low-density amorphous structure of InGaZnO$_4$ at 5.53 grams per cubic centimetre, Ga atom (with a share of the trapped electrons; neighbours O at 1.87, 1.91 and 1.96 Å; nearest metal Zn at 2.61 Å; 1.46 Å from the defect) at an O vacancy (charge 0; the missing O was bonded to 1 In, 1 Ga and 1 Zn; nearest metals Ga at 1.5 Å, Zn at 1.7 Å, In at 2.1 Å, Ga at 2.8 Å and Ga at 3.3 Å) by r²SCAN (remark: not checked against measurements; a learned potential made the glass; with the core hole its sign may differ) -> initial-state gallium 1s core-electron binding energy minus its mean value in the film without defects 0.48 eV, Ga 1s binding energy shift in the initial-state approximation, relative to the same atom without the defect 0.15 eV